Simulation summary

r2SCAN+D3(BJ) gives VS2H (space group R3m, no. 160) a density of 3.692 g/cm³, a mean distance to the nearest neighbour of 2.093 Å, a lattice constant a of 3.122 Å, a lattice constant c of 18.55 Å and a mean distance from the V site to its 3 nearest neighbours of 1.803 Å. HSE06 gives AuCd2InSe4 (space group I-42m, no. 121) a theoretical band gap of 0.62 eV.